DFT results

With r2SCAN, we obtain for an O atom (bonded to 1 In, 1 Ga and 1 Zn; to 1 In, 2 Ga and 1 Zn without the defect; 1.29 Å from the defect) at an O vacancy (charge +2; the missing O was bonded to 2 In and 1 Zn; nearest metals In at 2.2 Å, Ga at 2.4 Å, Zn at 2.7 Å, Ga at 3.0 Å and In at 3.0 Å) in amorphous InGaZnO4 (a-InGaZnO4) (remark: not checked against measurements; a learned potential made the glass; without the cell's charged background, about 0.2 eV higher per unit of positive charge; with the core hole its sign may differ) an initial-state oxygen 1s core-electron binding energy minus its mean value in the film without defects of -0.04 eV and an initial-state O 1s core-level shift (CLS) from the same atom's binding energy in the pristine structure of -0.41 eV. With r2SCAN, we obtain for an O atom (bonded to 1 In and 3 Zn; 2.71 Å from the defect) at interstitial H (charge -1; as H on metal; nearest metals Zn at 1.8 Å, In at 1.9 Å, Zn at 2.0 Å, Zn at 3.0 Å and In at 3.1 Å) in amorphous In-Zn oxide (In:Zn = 1:1) (remark: not checked against measurements; a learned potential made the glass; it may ionize in a larger cell; usually not the lowest form at this charge; without the cell's charged background, about 0.2 eV higher per unit of positive charge; with the core hole its sign may differ) an initial-state oxygen 1s core-electron binding energy minus its mean value in the film without defects of -0.18 eV and an initial-state O 1s core-level shift (CLS) from the same atom's binding energy in the pristine structure of -0.22 eV. Calculations on an O atom (bonded to 3 In; 2.93 Å from the defect) at an O vacancy holding one H (charge +1; as H on metal; the missing O was bonded to 4 In; nearest metals In at 2.1 Å, In at 2.2 Å, In at 2.3 Å, In at 3.0 Å and Ga at 3.3 Å) in amorphous In-Ga-O with In:Ga = 3:1 with r2SCAN (remark: not checked against measurements; a learned potential made the glass; without the cell's charged background, about 0.2 eV higher per unit of positive charge; with the core hole its sign may differ) yield an initial-state oxygen 1s core-electron binding energy minus its mean value in the film without defects of -0.15 eV and an initial-state O 1s core-level shift (CLS) from the same atom's binding energy in the pristine structure of 0.15 eV. With r2SCAN, we obtain for an O atom (bonded to 3 In and 1 Zn; 3.27 Å from the defect) at an O vacancy holding one H (charge +1; as H on metal; the missing O was bonded to 4 In and 1 Zn; nearest metals Zn at 1.9 Å, In at 2.4 Å, In at 2.6 Å, In at 2.8 Å and In at 2.8 Å) in amorphous In-Zn-O with In:Zn = 5:1 (remark: not checked against measurements; a learned potential made the glass; without the cell's charged background, about 0.2 eV higher per unit of positive charge; with the core hole its sign may differ) an initial-state oxygen 1s core-electron binding energy minus its mean value in the film without defects of 0.08 eV and an initial-state O 1s core-level shift (CLS) from the same atom's binding energy in the pristine structure of 0.22 eV. With r2SCAN, we obtain for an O atom (bonded to 4 Zn; 3.10 Å from the defect) at an O vacancy (charge 0; the missing O was bonded to 2 In and 2 Zn; nearest metals In at 1.4 Å, Zn at 2.1 Å, In at 2.7 Å, Zn at 3.2 Å and Zn at 3.3 Å) in amorphous In-Zn-O with In:Zn = 1:3 (remark: not checked against measurements; a learned potential made the glass; includes a lasting rearrangement of the glass; with the core hole its sign may differ) an initial-state oxygen 1s core-electron binding energy minus its mean value in the film without defects of 0.36 eV and an initial-state O 1s core-level shift (CLS) from the same atom's binding energy in the pristine structure of 0.05 eV. With r2SCAN, we obtain for an O atom (bonded to 1 In and 3 Zn; 3.45 Å from the defect) at an O vacancy (charge 0; the missing O was bonded to 2 In, 1 Ga and 1 Zn; nearest metals Ga at 1.6 Å, In at 1.8 Å, Zn at 2.3 Å, In at 2.7 Å and In at 3.5 Å) in amorphous In-Ga-Zn oxide (In:Ga:Zn = 5:1:6) (remark: not checked against measurements; a learned potential made the glass; with the core hole its sign may differ) an initial-state oxygen 1s core-electron binding energy minus its mean value in the film without defects of 0.01 eV and an initial-state O 1s core-level shift (CLS) from the same atom's binding energy in the pristine structure of 0.19 eV. Calculations on an O atom (bonded to 2 In and 2 Zn; 3.35 Å from the defect) at interstitial H (charge -1; as H on metal; nearest metals Ga at 1.6 Å, Ga at 2.0 Å, Zn at 2.6 Å, Zn at 3.1 Å and In at 3.3 Å) in amorphous phase of In-Ga-Zn-O with 2:1:3 cation stoichiometry with r2SCAN (remark: not checked against measurements; a learned potential made the glass; usually not the lowest form at this charge; without the cell's charged background, about 0.2 eV higher per unit of positive charge; with the core hole its sign may differ) yield an initial-state oxygen 1s core-electron binding energy minus its mean value in the film without defects of -0.06 eV and an initial-state O 1s core-level shift (CLS) from the same atom's binding energy in the pristine structure of 0.16 eV. With r2SCAN, we obtain for an O atom (of a hydroxyl; neighbours Ga at 1.96 Å (which has 4 O), In at 2.28 Å (5 O), In at 2.35 Å (5 O); H at 0.972 Å; 0.97 Å from the defect) at interstitial H (charge +1; as a hydroxyl; nearest metals Ga at 2.4 Å, In at 2.7 Å, In at 2.7 Å, Ga at 2.9 Å and Ga at 3.1 Å) in amorphous In-Ga-Zn oxide (In:Ga:Zn = 4:1:1) (remark: not checked against measurements; a learned potential made the glass; without the cell's charged background, about 0.2 eV higher per unit of positive charge; with the core hole its sign may differ) an initial-state oxygen 1s core-electron binding energy minus its mean value in the film without defects of 1.61 eV and an initial-state O 1s core-level shift (CLS) from the same atom's binding energy in the pristine structure of 1.94 eV. With r2SCAN, we obtain for an O atom (bonded to 2 In, 1 Ga and 1 Zn; 3.00 Å from the defect) at interstitial H (charge -1; as a hydroxyl; nearest metals In at 2.6 Å, Zn at 2.7 Å, In at 2.7 Å, In at 2.7 Å and In at 2.8 Å) in amorphous phase of In-Ga-Zn-O with 2:1:2 cation stoichiometry (remark: not checked against measurements; a learned potential made the glass; it may ionize in a larger cell; metals trap two of the electrons, and in HSE06 such forms are almost never as stable as charge +1; includes a lasting rearrangement of the glass; without the cell's charged background, about 0.2 eV higher per unit of positive charge; with the core hole its sign may differ) an initial-state oxygen 1s core-electron binding energy minus its mean value in the film without defects of -0.10 eV and an initial-state O 1s core-level shift (CLS) from the same atom's binding energy in the pristine structure of -0.06 eV. Calculations on an O atom (bonded to 3 In and 1 Zn; 3.22 Å from the defect) at an O vacancy (charge 0; the missing O was bonded to 2 In and 2 Zn; nearest metals Zn at 1.7 Å, In at 1.8 Å, In at 2.1 Å, Zn at 2.9 Å and Zn at 3.5 Å) in amorphous In-Zn-O with In:Zn = 1:2 with r2SCAN (remark: not checked against measurements; a learned potential made the glass; it may ionize in a larger cell; with the core hole its sign may differ) yield an initial-state oxygen 1s core-electron binding energy minus its mean value in the film without defects of 0.10 eV and an initial-state O 1s core-level shift (CLS) from the same atom's binding energy in the pristine structure of 0.15 eV. Calculations on an O atom (bonded to 4 Zn; 2.94 Å from the defect) at an O vacancy holding one H (charge +1; as H on metal; the missing O was bonded to 4 Zn; nearest metals Zn at 1.7 Å, Zn at 2.1 Å, Zn at 2.8 Å, Zn at 3.2 Å and Zn at 3.6 Å) in amorphous Ga-Zn-O with Ga:Zn = 1:5 with r2SCAN (remark: not checked against measurements; a learned potential made the glass; includes a lasting rearrangement of the glass; without the cell's charged background, about 0.2 eV higher per unit of positive charge; with the core hole its sign may differ) yield an initial-state oxygen 1s core-electron binding energy minus its mean value in the film without defects of 0.08 eV and an initial-state O 1s core-level shift (CLS) from the same atom's binding energy in the pristine structure of 0.26 eV. Calculations on an O atom (bonded to 3 Ga; 2.71 Å from the defect) at interstitial H (charge +1; as a hydroxyl; nearest metals Ga at 2.4 Å, Zn at 2.5 Å, Ga at 2.9 Å, In at 3.0 Å and In at 3.0 Å) in amorphous phase of In-Ga-Zn-O with 1:3:2 cation stoichiometry with r2SCAN (remark: not checked against measurements; a learned potential made the glass; without the cell's charged background, about 0.2 eV higher per unit of positive charge; with the core hole its sign may differ) yield an initial-state oxygen 1s core-electron binding energy minus its mean value in the film without defects of 0.73 eV and an initial-state O 1s core-level shift (CLS) from the same atom's binding energy in the pristine structure of 0.27 eV.